Computed values

compound  case  functional  remark  reactive adsorption energy relative to the gas-phase molecule (negative = exothermic) [eV]
acetic acid adsorbed on Si(100)-(2×1), with one F on each dimer atom  coverage 0.85 per nm², reacted: 1 of its O on 1 Si, 1 of its C on 1 Si, inserted into a surface bond, and in the surface 1 Si-Si bond opened  RPBE-D3//r²SCAN+rVV10  not checked against measurements; other products may be lower  -0.84
CH2 adsorbed on amorphous SiO2 with 4.1 OH per nm²  coverage 0.69 per nm², reacted: CH3 (with H from the surface, on O)  r²SCAN+rVV10  this method missed its lab check; one small patch, and a learned potential made the glass; the surface is metastable, as it has a lower form; other products may be lower  -3.85